Simulation summary

1. clean W(110), surface W atom (bonded to 2 H and 10 W, and to C and Hf of the adsorbate; 0.1 Å above the adsorbate-free surface's top heavy atom) beside reacted HfCp2Cl2 (split into C10H9ClHf (on W), H (on W) and Cl (on W)), adsorbate coverage of 0.88 per nm²: r2SCAN+rVV10 (remark: other products may be lower) W-H bond length (min) 2.16 Å, longest W-H bond distance 2.17 Å, smallest bond length d(W–W) 2.72 Å, maximum bond distance r_max(W–W) 3.25 Å, W–C bond length to the adsorbate 2.65 Å, W–Hf bond length to the adsorbate 3.32 Å